First-principles data

[DFT-PBE] InYAs2N4 (Pmm2), at the lattice parameters of InYAl2N4: mean nearest-neighbor separation = 2.027 angstrom, average of the 3 shortest interatomic distances from the As site = 2.006 angstrom
[DFT-PBE] Ta3NbO10 (Pm), sheared by +3% between the [100] and [010] axes: mean nearest-neighbor separation = 1.900 angstrom, minimum first-shell distance around O = 1.797 angstrom, first-shell O bond distance (max.) = 2.238 angstrom
[DFT-PBEsol] GeSi3O8 (Pmmm), -1.5% strain along [001], no Poisson relaxation: mean nearest-neighbor separation = 1.783 angstrom, minimum first-shell distance around Ge = 1.840 angstrom, first-shell Ge bond distance (max.) = 1.860 angstrom
[DFT (LDA)] FeCo2Ni (P4/mmm), +2% strain along [100], no Poisson relaxation: mean nearest-neighbor separation = 2.430 angstrom, minimum first-shell distance around Fe = 2.430 angstrom, first-shell Fe bond distance (max.) = 2.456 angstrom
[DFT (r2SCAN)] B1 HfN (remark: doubtful: two programs disagree under PBEsol): mean nearest-neighbor separation = 2.256 angstrom, average of the 6 shortest interatomic distances from the Hf site = 2.256 angstrom
[DFT (r2SCAN)] MgZn4O5 (C2/m), +2.25% uniaxial strain along [001], other dimensions held: mean nearest-neighbor separation = 2.131 angstrom, minimum first-shell distance around O = 2.122 angstrom, first-shell O bond distance (max.) = 2.162 angstrom
[DFT (r2SCAN)] Ga2AlPAs2 (P3m1), +1.5% biaxial strain in (11-20), no Poisson relaxation: mean nearest-neighbor separation = 2.431 angstrom, minimum first-shell distance around Ga = 2.401 angstrom, first-shell Ga bond distance (max.) = 2.479 angstrom
[DFT-PBEsol] hexagonal Gd2O2S, at the lattice parameters of Nd2O2S: mean nearest-neighbor separation = 2.437 angstrom, average of the 4 shortest interatomic distances from the Gd site = 2.319 angstrom
[DFT-PBEsol] IrRhCu6 (P-6m2), +2.4% biaxial strain in (0001), no Poisson relaxation: mean nearest-neighbor separation = 2.585 angstrom, minimum first-shell distance around Cu = 2.581 angstrom, first-shell Cu bond distance (max.) = 2.680 angstrom
[DFT-PBEsol] InScAl2Sb4 (Pmm2), at the lattice parameters of InGaAl2Sb4: mean nearest-neighbor separation = 2.669 angstrom, average of the 4 shortest interatomic distances from the Sc site = 2.770 angstrom
[DFT-PBEsol] Ag5AuSn2 (Amm2), at the lattice parameters of Cu5AuSn2: mean nearest-neighbor separation = 2.678 angstrom, average of the 12 shortest interatomic distances from the Ag site = 2.753 angstrom
[DFT-PBEsol] GeSi2O6 (C2), at the lattice parameters of SnSi2O6: mean nearest-neighbor separation = 1.652 angstrom
[DFT-PBE] Co4Hf4Si7 (I4/mmm), -3% biaxial strain in (001), no Poisson relaxation: mean nearest-neighbor separation = 2.411 angstrom, minimum first-shell distance around Si = 2.300 angstrom, first-shell Si bond distance (max.) = 2.740 angstrom
[DFT-PBE] HfSeTe, two-dimensional (2D) nanosheet, +1.2% equibiaxial in-plane strain: mean nearest-neighbor separation = 2.759 angstrom, vertical distance between the top and bottom atoms = 3.298 angstrom, minimum first-shell distance around Hf = 2.685 angstrom, first-shell Hf bond distance (max.) = 2.909 angstrom
[DFT-PBEsol] LaP5 (P21/m), +1.5% biaxial strain in (001), no Poisson relaxation (remark: doubtful: this method may have relaxed the cell to another structure than the given one): mean nearest-neighbor separation = 2.319 angstrom, minimum first-shell distance around La = 2.890 angstrom, first-shell La bond distance (max.) = 3.321 angstrom
[PBE+D3(BJ)] Sn4SSe7 (Pm), at the lattice parameters of Mo4SSe7: mean nearest-neighbor separation = 2.580 angstrom, average of the 6 shortest interatomic distances from the Sn site = 2.843 angstrom
[DFT-PBE] LaFeAl2O6 (R32), at the lattice parameters of LaLuAl2O6: mean nearest-neighbor separation = 1.987 angstrom, average of the 3 shortest interatomic distances from the Fe site = 2.039 angstrom
[DFT-PBEsol] Zn3Hg3S3TeSe2 (P31m), at the lattice parameters of Cd3Hg3S3TeSe2: mean nearest-neighbor separation = 2.511 angstrom, average of the 4 shortest interatomic distances from the Zn site = 2.564 angstrom
[rev-vdW-DF2] PbSnSe3, two-dimensional (2D) nanosheet, uniaxially strained in-plane by +2.4%, normal to a shortest lattice vector, remaining dimensions unchanged: mean nearest-neighbor separation = 2.797 angstrom, vertical distance between the top and bottom atoms = 7.126 angstrom, minimum first-shell distance around Se = 2.776 angstrom, first-shell Se bond distance (max.) = 2.851 angstrom
[DFT-PBEsol] C15 SrPd2 (Fd-3m), at the lattice parameters of SrRh2: mean nearest-neighbor separation = 2.852 angstrom, average of the 6 shortest interatomic distances from the Pd site = 2.696 angstrom
[DFT-PBE] HfZr2Al (Fm-3m), at the lattice parameters of HfZr2Ga: mean nearest-neighbor separation = 2.988 angstrom, average of the 8 shortest interatomic distances from the Al site = 2.988 angstrom
[DFT (LDA)] AgZr2 (I4/mmm), at the lattice parameters of CuZr2: mean nearest-neighbor separation = 2.844 angstrom, average of the 8 shortest interatomic distances from the Ag site = 2.844 angstrom
[DFT-PBE] In2PtBi2 (C2/c), +3.6% biaxial strain in (001), no Poisson relaxation: mean nearest-neighbor separation = 2.906 angstrom, minimum first-shell distance around Bi = 2.964 angstrom, first-shell Bi bond distance (max.) = 2.993 angstrom
[DFT (r2SCAN)] beta-Ag2Te (P21/c), sheared by +3% between the [010] and [100] axes: mean nearest-neighbor separation = 2.864 angstrom, minimum first-shell distance around Te = 2.861 angstrom, first-shell Te bond distance (max.) = 3.239 angstrom